DFT results

When the fluorite-type nickel disilicide(110) surface (5.7 Å thick) is calculated with GGA-PBE (remark: doubtful: it includes the strain energy of another functional's geometry), the surface formation energy is 1.29 J/m^2.
When the NbNiAl$_2$(100) surface in I-4m2 (5.7 Å thick) is calculated with GGA-PBE, the surface formation energy is 1.89 J/m^2.
When the (010) surface of WNbO4 in Cmmm (14.1 Å film) is calculated with GGA-PBE (remark: doubtful: it includes the strain energy of another functional's geometry), the surface formation energy is 0.99 J/m^2.
We ran DFT-LDA on the YScAlN$_3$(100) surface in C2/m (14.4 Å thick) (remark: doubtful: it includes the strain energy of another functional's geometry) and found that its surface formation energy is 2.53 J/m^2.
We ran MACE-MPA-0 (machine-learned potential) on the CuGaSeTe(010) surface in Cc (4.2 Å thick) and found that its surface formation energy is 0.29 J/m^2.
When the (110) surface of LiZn in Pm-3m (10.7 Å film) is calculated with GGA-PBEsol, the surface formation energy is 0.76 J/m^2.
When the (110) surface of WMoN in I41md (6.0 Å film) is calculated with DFT-LDA (remark: doubtful: it includes the strain energy of another functional's geometry), the surface formation energy is 3.20 J/m^2.
We ran WC on the β-beryllium oxide(001) surface (8.1 Å thick) (remark: doubtful: it includes the strain energy of another functional's geometry) and found that its surface formation energy is 2.28 J/m^2.
We ran DFT-LDA on the fluorite-type Al$_2$Cu(110) surface (4.0 Å thick) (remark: doubtful: it includes the strain energy of another functional's geometry) and found that its surface formation energy is 1.48 J/m^2.
We ran GGA-PBE on the ScGaAlN$_3$(11-20) surface in P3m1 (9.7 Å thick) (remark: doubtful: it includes the strain energy of another functional's geometry) and found that its surface formation energy is 1.46 J/m^2.
When the NaO$_3$Br(001) surface in P2$_1$3 (13.3 Å thick) is calculated with MACE-MPA-0 (machine-learned potential), the surface formation energy is 0.21 J/m^2.
We ran GGA-PBEsol on the W$_3$GeSi$_5$(010) surface in Imm2 (19.5 Å thick) (remark: doubtful: it includes the strain energy of another functional's geometry) and found that its surface formation energy is 3.03 J/m^2.